DFT results

Zr4HfC4 [I4/m, #87]
functional: DFT-r2SCAN
density of electronic states g(E) within roughly 0.4 eV on either side of the Fermi level: 0.268 states/eV per atom

Ni7Pd [Fm-3m, #225], neutral Ni on the Pd site, periodic cell with 32 atoms
functional: HSE12s
remark: doubtful: the run may have ended in a false, metastable or unconverged electronic or spin state
density of electronic states g(E) within roughly 0.4 eV on either side of the Fermi level: 0.257 states/eV per atom
spin polarization ratio near the Fermi energy: -24.85 %
total spin moment per cell: 30.14 μ_B
largest atomic spin magnetic moment: 1.241 μ_B

Al2ZnHf [P4/mmm, #123], In at the Zn position, substituted fraction x = 1/8
functional: WC
density of electronic states g(E) within roughly 0.4 eV on either side of the Fermi level: 0.267 states/eV per atom

Sn2CoZr6 [P-62m, #189], Na at the Zr position (13-fold site), substituted fraction x = 1/18
functional: DFT-r2SCAN
density of electronic states g(E) within roughly 0.4 eV on either side of the Fermi level: 0.915 states/eV per atom

Pt3Zr2S5Se5 [P3m1, #156]
functional: rVV10
density of electronic states g(E) within roughly 0.4 eV on either side of the Fermi level: 0.162 states/eV per atom

MoNbSe3Te [Pmn21, #31]
functional: HSE06+D3(BJ)
density of electronic states g(E) within roughly 0.4 eV on either side of the Fermi level: 0.484 states/eV per atom

MnCrVGe [F-43m, #216], neutral Cr on the vanadium site, periodic cell with 32 atoms
functional: DFT-PBEsol
remark: doubtful
density of electronic states g(E) within roughly 0.4 eV on either side of the Fermi level: 0.761 states/eV per atom
spin polarization ratio near the Fermi energy: -53.74 %
total spin moment per cell: 14.31 μ_B
largest atomic spin magnetic moment: 1.295 μ_B

CuCo3 [P-6m2, #187], Al at the Co position (site 2 of 4), 16.7% Al doping
functional: optB86b-vdW
density of electronic states g(E) within roughly 0.4 eV on either side of the Fermi level: 1.044 states/eV per atom
largest atomic spin magnetic moment: 1.527 μ_B

WRuGe2 [Fm-3m]
functional: r2SCAN+SOC
density of electronic states g(E) within roughly 0.4 eV on either side of the Fermi level: 1.051 states/eV per atom

Ag2Mg13 [P-1, #2]
functional: HSE03
density of electronic states g(E) within roughly 0.4 eV on either side of the Fermi level: 0.325 states/eV per atom

NbZrHf2S8 [P3m1, #156]
functional: DFT-PBEsol
density of electronic states g(E) within roughly 0.4 eV on either side of the Fermi level: 0.232 states/eV per atom

Nb5WC3N3 [P3m1]
functional: DFT-r2SCAN
density of electronic states g(E) within roughly 0.4 eV on either side of the Fermi level: 0.361 states/eV per atom

B8 AlAs, Cu at the Al position, 16.7% Cu doping
functional: DFT (LDA)
density of electronic states g(E) within roughly 0.4 eV on either side of the Fermi level: 0.380 states/eV per atom

Tl2Pd3SeS [R3m, #160]
functional: rMS-RPBEl
density of electronic states g(E) within roughly 0.4 eV on either side of the Fermi level: 0.526 states/eV per atom

Sc4AsSb3 [Cmmm]
functional: HSE03
density of electronic states g(E) within roughly 0.4 eV on either side of the Fermi level: 0.136 states/eV per atom

Mg7Sb [P-6m2], neutral Mg vacancy (site 1 of 3), 48-atom cell
functional: DFT-r2SCAN
remark: doubtful
density of electronic states g(E) within roughly 0.4 eV on either side of the Fermi level: 0.391 states/eV per atom

PtSn2TaSe8 [P3m1, #156]
functional: vdW-DF-cx
density of electronic states g(E) within roughly 0.4 eV on either side of the Fermi level: 0.228 states/eV per atom

Ni4CeB [P6/mmm, #191], neutral missing Ni atom (6-fold site), periodic cell with 36 atoms
functional: DFT-r2SCAN
remark: doubtful
density of electronic states g(E) within roughly 0.4 eV on either side of the Fermi level: 1.264 states/eV per atom

CrW4Ta3 [P4/mmm, #123], vanadium at the W position (14-fold site), substituted fraction x = 1/16
functional: DFT-r2SCAN
density of electronic states g(E) within roughly 0.4 eV on either side of the Fermi level: 0.619 states/eV per atom

AuVTi2 [P42/mmc, #131], W at the Ti position, substituted fraction x = 1/16
functional: HSEsol
density of electronic states g(E) within roughly 0.4 eV on either side of the Fermi level: 0.701 states/eV per atom

Sn6Si3Ge [Imm2, #44]
functional: DFT-r2SCAN
density of electronic states g(E) within roughly 0.4 eV on either side of the Fermi level: 0.086 states/eV per atom
polycrystalline shear modulus in the Voigt-Reuss-Hill approximation: 34.18 GPa
VRH Young's modulus: 85.08 GPa
mixing energy relative to Sn3Si2 and Sn3Ge2 in the Imma structure: 2.443 meV/atom
Hill-averaged Poisson ratio: 0.245
empirical Vickers hardness estimate: 5.161 GPa

Ir3PuB2 [P6/mmm, #191], Pd at the Ir position, substituted fraction x = 1/18
functional: MS-B86bl
density of electronic states g(E) within roughly 0.4 eV on either side of the Fermi level: 1.041 states/eV per atom
spin polarization ratio near the Fermi energy: 72.94 %
total spin moment per cell: 29.8 μ_B
largest atomic spin magnetic moment: 5.102 μ_B

MoNa2Cl5F [Cm, #8]
functional: DFT-PBEsol
density of electronic states g(E) within roughly 0.4 eV on either side of the Fermi level: 0.395 states/eV per atom
spin polarization ratio near the Fermi energy: 99.64 %
largest atomic spin magnetic moment: 1.582 μ_B

In5Pt [C2/m, #12], Tl at the In position (site 3 of 4), substituted fraction x = 1/20
functional: HISS
remark: doubtful
density of electronic states g(E) within roughly 0.4 eV on either side of the Fermi level: 0.184 states/eV per atom